First-principles data

Compound, Symmetry, Theory, Result
Gd2Hf2O7, "C2/m, monoclinic", r2SCAN shifted to the HSE06 gap, long-wavelength limit of the optical refractive index n_∞ 1.85; optical dielectric constant 3.42; refractive index at 589 nm 1.88; birefringence Δn at long wavelengths 0.036; refractive-index anisotropy at 589 nm 0.038; Abbe value 46
KAgCO3, "Pcca, orthorhombic", r2SCAN shifted to the HSE06 gap, long-wavelength limit of the optical refractive index n_∞ 1.81; optical dielectric constant 3.28; refractive index at 589 nm 1.85; birefringence Δn at long wavelengths 0.070; refractive-index anisotropy at 589 nm 0.070; Abbe value 25
Cu6GeMoS8, "F-43m, cubic", r2SCAN shifted to the HSE06 gap, long-wavelength limit of the optical refractive index n_∞ 3.88; optical dielectric constant 15.0; refractive index at 589 nm 3.14; threshold energy for direct absorption of 1 per micrometer 0.88 eV; calculated absorption onset energy minus bandgap 0.25 eV; threshold energy for direct absorption of 10 per micrometer 1.19 eV
C24H30Cl4N4O2, "P-1, triclinic", r2SCAN+rVV10 shifted to the HSE06 gap, long-wavelength limit of the optical refractive index n_∞ 1.77; optical dielectric constant 3.12; refractive index at 589 nm 1.82; birefringence Δn at long wavelengths 0.360; refractive-index anisotropy at 589 nm 0.419; Abbe value 19